Calculations on oxygen vacancy in amorphous indium–gallium–zinc oxide (In:Ga:Zn atomic ratio 5:1:6) with HSE06 (relaxed in HSE06) (remark: a learned potential made the glass; not checked against measurements; the RPA puts such levels lower in energy; leaves out sites that trap nothing; some of its traps are shallow in r2SCAN, and may ionise in a larger cell) yield a σ[ε(+2/0)], site-to-site of 0.34 eV, a std. dev. of ε(+2/0) across sites, each charge state taken after any hop to lower energy of 0.35 eV and a std. dev. over sites of the (+2/0) charge-state transition level, both charges at a fixed site of 0.30 eV.
Calculations on the gas-phase dissociative ionization e⁻ + IrCp(thf) → Ir(thf) + Cp⁺ + 2 e⁻ (thf: tetrahydrofuran) with r2SCAN-D4//ωB97X-D3(BJ) (remark: not checked against measurements; includes a large, rough spin-orbit shift; a ground state's spin is unsure) yield a reaction threshold energy from thermochemistry at 0 K of 11.72 eV.